Computed values

r²SCAN+rVV10 run on α-cristobalite SiO2(101) with 4.9 single silanols per nm², band of the Si-O stretch of OH bonded to Si (mixed with the motion of the slab's own bonds; the lower in wavenumber of 2 such; 2 modes per cell) at the reacting site after the step O-H* + Si(nPr)(OMe)3 → O-Si(nPr)(OMe)2* + MeOH, 1.6 nm² cell (remark: the product may have lower forms) finished: avg. bond length (stretching bonds) = 1.630 Å, Cartesian harmonic force constant k coupling the two atoms along their bond = 26.1 eV/Å², contribution of the assigned motion to the band = 70 %